First-principles data

[r2SCAN] amorphous InGaZnO4 generated with a cooling rate of 3 K/ps, O atom (bonded to 2 In and 2 Ga; to 1 In and 2 Ga without the defect; 3.20 Å from the defect) at an O vacancy (charge +2; the missing O was bonded to 1 In, 1 Ga and 1 Zn; nearest metals Ga at 2.2 Å, In at 2.3 Å, Zn at 2.3 Å, Zn at 2.7 Å and Zn at 3.2 Å) (remark: not checked against measurements; a learned potential made the glass; without the cell's charged background, about 0.2 eV higher per unit of positive charge; with the core hole its sign may differ): O 1s binding energy shift without final-state effects, relative to the O average in the defect-free film = 0.45 eV, initial-state O 1s core-level binding energy shift relative to the same atom in the defect-free structure = 0.24 eV